Simulation summary

Formula & Space group & Case & Method & Remark & Result \\
\hline
SiMe4 adsorbed on bare Ru(0001) & - & coverage 0.99 per nm², intact & r²SCAN+rVV10 & - & Bader charge on the adsorbate (net, positive for electron loss) 0.01 e; work function change upon adsorption -0.95 eV \\
Ni3Si & Pm-3m & F trapped at a vacancy of Si, F next to 12 Ni, including the vacancy's formation, F taken from HF with release of H2, removed Si referred to the pure element & PBEsol on rescaled r²SCAN geometries & not checked against measurements; it has a very soft mode at the vacancy, so its vibrations are rough & solution energy including r2SCAN zero-point energy 5.81 eV \\
a shorted capacitor of wurtzite AlN (0001) between Ti-ended TiN(111) electrodes & - & 6 cation planes thick, rock-salt TiN strained to fit the film, abrupt single-domain model & LDA on r²SCAN+rVV10 geometries & not checked against measurements; the film is so thin that its interfaces distort its middle; sensitive to spin & out-of-plane internal field E$_{int}$ in the film (positive if parallel to the polarization) 1.7 MV/cm \\
V,N-codoped polar orthorhombic Hf$_{0.5}$Zr$_{0.5}$O$_2$ (Pca2₁) with V on 12.5% of cation sites and N on 6.25% of anion sites & - & zero stress, single Hf$_{14}$Zr$_{14}$V$_4$O$_{60}$N$_4$ SQS, homogeneous polarization switching via Pbcm, O ions crossing the cation planes & r²SCAN+rVV10 & not checked against measurements & barrier height for polarization switching 179.9 meV per formula unit; end-point energy difference of the switching path (final minus initial) at fixed dopant arrangement 86.5 meV per formula unit; P$_s$ = ΔP/2 along the c axis 79.8 μC cm⁻² \\
amorphous InGaZnO_x (In/Ga/Zn molar ratio 2/2/1) & - & Ga atom (bonded to 5 O; 3.17 Å from the defect) at interstitial H (charge -1; as a hydroxyl; nearest metals Zn at 2.4 Å, Ga at 2.5 Å, In at 2.5 Å, In at 3.0 Å and Ga at 3.2 Å) & r²SCAN & such values missed their lab check; a learned potential made the glass; it may ionize in a larger cell; metals trap two of the electrons, and in HSE06 such forms are almost never as stable as charge +1 & ⁷¹Ga quadrupole coupling constant (C_Q) -16.0 MHz; quadrupole asymmetry parameter η 0.80 \\
am-SiO$_2$ with a surface concentration of 4.1 Si-CH$_3$ moieties per nm² & - & Hf atom (bonded to 4 Br, and to 2 O of the surface) of intact adsorbed HfBr4, adsorption density 0.69 nm⁻² & r²SCAN+rVV10 & one small patch, and a learned potential made the glass & minimum Hf–Br bond length 2.47 Å; longest Hf-Br bond distance 2.56 Å; shortest Hf–O bond length to the surface 2.35 Å; longest Hf–O bond length to the surface 2.41 Å; vertical position with respect to the top non-H surface atom prior to adsorption 0.5 Å \\
amorphous InGaZnO4 (cooled at 270 K/ps) & - & Ga atom (bonded to 4 O; 2.78 Å from the defect) at an O vacancy (charge 0; the missing O was bonded to 3 In and 1 Ga; nearest metals In at 1.5 Å, In at 2.1 Å, In at 2.4 Å, Ga at 2.8 Å and In at 3.7 Å) & r²SCAN & such values missed their lab check; a learned potential made the glass & ⁷¹Ga quadrupole coupling constant (C_Q) 25.6 MHz; quadrupole asymmetry parameter η 0.72 \\
the gas-phase reaction Ni(CO)3(N2) → Ni(CO)3 + N2 & - & - & ωB97M-V//PBE0-D3(BJ) & this method missed its lab check & reaction enthalpy for bond cleavage at 298 K 17.3 kJ/mol; ΔG$_r$ at 298 K and 1 bar -23 kJ/mol; ΔG$_r$ at 500 K and 1 bar -51 kJ/mol; ΔG$_r$ at 700 K and 1 bar -79 kJ/mol \\
electron-impact cracking of SiF$_2$Cl gas to SiFCl⁺ + F + 2e⁻ & - & - & ωB97M-V//ωB97X-D3(BJ) & not checked against measurements & thermochemical threshold at 0 K 14.51 eV \\
amorphous InGaZnO_x (In/Ga/Zn molar ratio 2/1/3) & - & O atom (bonded to 1 In, 1 Ga and 1 Zn; to 1 Ga and 2 Zn without the defect; 2.57 Å from the defect) at an O vacancy (charge +2; the missing O was bonded to 2 In, 1 Ga and 1 Zn; nearest metals In at 2.2 Å, Ga at 2.3 Å, In at 2.3 Å, Zn at 2.9 Å and Zn at 3.4 Å) & HSE06 on r²SCAN geometries & such values missed their lab check; a learned potential made the glass; includes a lasting rearrangement of the glass & ¹⁷O quadrupole coupling C_Q (eQV_zz/h) 5.40 MHz \\
amorphous InGaZnO_x (In/Ga/Zn molar ratio 4/2/3) & - & O atom (bonded to 2 In and 1 Zn at 2.06 to 2.14 Å), quenched sample no. 2, free of defects & r²SCAN & such values missed their lab check; a learned potential made the glass & ¹⁷O quadrupole coupling C_Q (eQV_zz/h) 4.69 MHz; quadrupole asymmetry parameter η 0.78 \\
a-TiO$_2$ with an OH site density of 4.1 sites/nm² & - & reaction O-H* + HfCl4 → O-HfCl3* + HCl at a full inhibitor layer of 3-hexyne (bound by hexyne + H* → C6H11*; 2.7 per nm²), less one molecule per cell,, A = 1.46 nm², P = 10 Pa & transition-state theory on rev-vdW-DF2//r²SCAN+rVV10 & not checked against measurements; one patch of a glass that a learned potential made; the separated products may be too high; with estimated vibrations & E$_A$ (Arrhenius) for volatile product desorption at 250 °C 0.48 eV; log10 k$_{des}$ (k$_{des}$ in s⁻¹) for the gaseous product at 250 °C 11.2 \\
a-Al$_2$O$_3$ with an OH site density of 7.2 sites/nm² & - & reaction O-H* + MoCp2H2 → O-MoH2(C5H5)* + CpH (MoCp2H2 = bis(cyclopentadienyl)dihydridomolybdenum) at a full inhibitor layer of (dimethylamino)trimethylsilane (bound by SiMe3(NMe2) + H* → SiC3H9* + C2H7N; 2.7 per nm²), less one molecule per cell,, A = 1.11 nm², P = 10 Pa & transition-state theory on HSE06-D3(BJ)//r²SCAN+rVV10 & not checked against measurements; one patch of a glass that a learned potential made; the slab has a lower form; with estimated vibrations & log10(net TOF / s⁻¹) at 150 °C, without competing reactions -17.5; log10(net TOF / s⁻¹) at 250 °C, without competing reactions -14.3; log10(net TOF / s⁻¹) at 350 °C, without competing reactions -12.1 \\
ordered In$_{0.125}$Al$_{0.875}$N & Cm & C substituting for In, ordered phase of the alloy & DD-RSH-CAM & a charge may not be stable; this method missed its lab check & (0/+) defect level above the top of the valence band 4.35 eV; (0/+) defect level below the bottom of the conduction band 0.87 eV; (-/0) defect level above the top of the valence band 4.56 eV; (-/0) defect level below the bottom of the conduction band 0.67 eV \\
gas-phase reaction GaCl3(NHMe2) → GaCl3 + HNMe2 & - & - & a collision-limit estimate on ωB97M-V//PBE0-D3(BJ) & not checked against measurements & log10 k$_∞$ (s⁻¹), upper bound, 200 °C 1.2; log10 k$_∞$ (s⁻¹), upper bound, 300 °C 4.2; log10 k$_∞$ (s⁻¹), upper bound, 400 °C 6.3 \\
gas-phase reaction Ag(hfac)(vtms) → Ag(hfac) + SiMe3(vinyl) & - & hfac: hexafluoroacetylacetonato, vtms: vinyltrimethylsilane & a collision-limit estimate on CCSD(T)//PBE0-D3(BJ) & not checked against measurements & log10 k$_∞$ (s⁻¹), upper bound, 200 °C 4.7; log10 k$_∞$ (s⁻¹), upper bound, 300 °C 7.3; log10 k$_∞$ (s⁻¹), upper bound, 400 °C 9.1 \\
gas-phase reaction Si(OiPr)4 → Si(OH)(OiPr)3 + propene & - & - & CCSD(T)//PBE0-D3(BJ) & not checked against measurements & molar enthalpy of reaction, Δ_rH_m, at 298 K 62.0 kJ/mol \\
a-HfO$_2$ with an OH site density of 6.7 sites/nm² & - & HfI4 adsorbed on a full inhibitor layer of (dimethylamino)trimethylsilane (bound by SiMe3(NMe2) + H* → SiC3H9* + C2H7N; 2.5 per nm²), less one molecule per cell,, 1.19 nm² of surface per supercell & transition-state theory on rev-vdW-DF2//r²SCAN+rVV10 & not checked against measurements; it binds more strongly between the inhibitors; one patch of a glass that a learned potential made; with estimated vibrations & E$_a$(molecular desorption, 250 °C) in the Arrhenius rate law 0.89 eV; decadic logarithm of the molecular desorption rate constant in s⁻¹ at 150 °C 8.6; decadic logarithm of the molecular desorption rate constant in s⁻¹ at 250 °C 10.7; decadic logarithm of the molecular desorption rate constant in s⁻¹ at 350 °C 12.0 \\
polar Pca2₁ orthorhombic ZrO$_2$ & - & film orientation (011), biaxial strain ε = +3% & r²SCAN & not checked against measurements & a 5.445 Å; unit-cell parameter b 5.088 Å; cell length c 5.131 Å \\
an antiparallel bilayer of WS2 on MoS2 sliding from AbA BaB to AbA CbC stacking & - & sites lettered from the bottom, anions in capitals, strained to a common lattice & LDA & not checked against measurements & interlayer τ$_{max}$ (sliding from AbA BaB) 783 MPa \\
amorphous InGaZnO_x (In/Ga/Zn molar ratio 4/1/1) & - & In atom (bonded to 6 O at 2.16 to 2.32 Å), quenched sample no. 4, free of defects & LAK on r²SCAN geometries & such values missed their lab check, which had only other elements; a learned potential made the glass & ¹¹⁵In C_Q -169 MHz \\
Al at the Σ5 (001) twist grain boundary in bcc Mo & - & one solute atom per 0.99 nm² & r²SCAN & this method missed its lab check & impurity segregation energy from substitutional solution in bulk molybdenum, energetically most favourable site (negative if bound) -0.29 eV \\
wurtzite gallium nitride & P6$_3$mc & nitrogen–gallium divacancy (V$_{N}$–V$_{Ga}$), μ$_{tot}$(q = 0) = 0 μB, μ$_{tot}$(q = -1) = 1 μB & r²SCAN & - & ΔQ (0/-1) 7.91 amu^½ Å; peak atomic displacement for the 0/-1 charge-state pair 0.54 Å \\
CN/Ir(211) & - & slab area 1.09 × 10⁻¹⁴ cm² per cell & r²SCAN+rVV10//rev-vdW-DF2 & - & E$_f$/adsorbate (mean) at 0.9 per nm², gas references CH$_4$, NH$_3$ and H$_2$ 1.70 eV; E$_f$/adsorbate (mean) at 2.7 per nm², gas references CH$_4$, NH$_3$ and H$_2$ 1.76 eV; E$_f$/adsorbate (mean) at 4.6 per nm², gas references CH$_4$, NH$_3$ and H$_2$ 2.07 eV; E$_f$/adsorbate (mean) at 5.5 per nm², gas references CH$_4$, NH$_3$ and H$_2$ 2.15 eV; E$_f$/adsorbate (mean) at 6.4 per nm², gas references CH$_4$, NH$_3$ and H$_2$ 2.27 eV; E$_f$/adsorbate (mean) at 8.2 per nm², gas references CH$_4$, NH$_3$ and H$_2$ 2.45 eV \\
Mg substituting for Hf in a stack of amorphous HfO$_2$ sandwiched between TiN(001) electrodes, with 5.2 nm⁻² of excess O & - & 3.1 Å from the electrode's outer plane at interface 1, in the amorphous HfO2, at a site bonded to 1 N + 7 O, 8.6×10¹³ per cm² & PBEsol & one site in one model & defect-induced gain in Bader electrons of the electrode -0.66; atoms-in-molecules (AIM) net charge on the magnesium atom 1.74 e \\
amorphous InGaZnO_x (In/Ga/Zn molar ratio 5/1/6) & - & hydroxyl's H at interstitial H (charge -1; with two electrons trapped on metals) & r²SCAN & such values missed their lab check, which had only other elements; a learned potential made the glass; most sites may ionize in a larger cell; some sites aren't minima in HSE06; most sites include a lasting rearrangement of the glass; most sites are probably less stable than at charge +1 & unsigned quadrupolar coupling C_Q of the ²H nucleus, average of the 4 sites where its oxygen atom has bonds to 1 In and 2 Zn 0.240 MHz \\
isolated neutral O–Pd diatomic system & - & best candidate found for the electronic ground state & scalar-relativistic r²SCAN & - & energy gap between the two lowest electronic configurations found at 0.25 Å 0.51 eV; energy gap between the two lowest electronic configurations found at 0.3 Å 0.24 eV; energy gap between the two lowest electronic configurations found at 0.35 Å 0.59 eV; energy gap between the two lowest electronic configurations found at 0.4 Å 0.61 eV; energy gap between the two lowest electronic configurations found at 0.45 Å 0.24 eV; energy gap between the two lowest electronic configurations found at 0.8 Å 0.93 eV \\
gas-phase dissociation BH2Ph⁺ → BHPh⁺ + H & - & - & ωB97M-V//ωB97X-D3(BJ) & not checked against measurements & ΔE$_{diss}$(0 K) 1.79 eV \\
rutile TiO2 & - & (111) film strained 50% of the way to the lattice of RuO2, space group C2/m, the ideal rutile cell's axes a ≤ b & r²SCAN+rVV10 & this method missed its lab check; its symmetry isn't settled; r2SCAN+rVV10 missed a lab check of how strain shifts anatase's soft mode; undoped rutile TiO2 comes out much too soft & frequency of the soft mode polarized along a 86 cm-1; wavenumber of the soft transverse optical phonon polarised along b 86 cm-1; soft TO mode frequency for E ∥ c 74 cm-1; a-axis soft-mode contribution normalized to the a-axis ionic dielectric constant 0.22; relative weight of the soft mode in the phonon part of the permittivity (E ∥ b) 0.22; soft-mode share of the c-axis lattice permittivity 0.47 \\
CaF$_2$ (calcium fluoride) & Fm-3m & vacancy–O defect pair (V$_{F}$–O$_{F}$), charge 0, C2v symmetry, atom: the defect's O, with 4 Ca as neighbours & r²SCAN & - & ω$_E$ (stiffest axis, all other atoms clamped) 460 cm-1; Einstein wavenumber along the intermediate principal axis (all other atoms fixed) 381 cm-1; Einstein-oscillator wavenumber ν̃_E for one atom vibrating along its axis of smallest force constant in an otherwise rigid lattice 359 cm-1 \\
bare W(110) & - & reaction AlMe2(OiPr) → AlC4H10O* + CH3* (AlMe2(OiPr) = isopropoxodimethylaluminium) at a full inhibitor layer of acetic acid (bound by AcOH → C2H3O2* + ½ H2; 7.4 per nm²), 1.48 nm² cell, gas at 10 Pa & transition-state theory on r²SCAN+rVV10 & not checked against measurements; from a constrained structure, not a true saddle; the final products' energy is unknown; with estimated vibrations & log10(net TOF / s⁻¹) at 150 °C, without competing reactions -75.5; log10(net TOF / s⁻¹) at 250 °C, without competing reactions -59.6; log10(net TOF / s⁻¹) at 350 °C, without competing reactions -50.5 \\
gaseous [Cu(OMe)]2 & - & - & PBE0-D3(BJ) & - & μ 5.53 D; highest occupied molecular orbital (HOMO) energy -5.77 eV; computed HOMO–LUMO gap 2.68 eV; ZPE 219.6 kJ/mol; S⦵(298 K) 416 J/(mol K); strongest infrared absorption peak, harmonic wavenumber 1082 cm-1 \\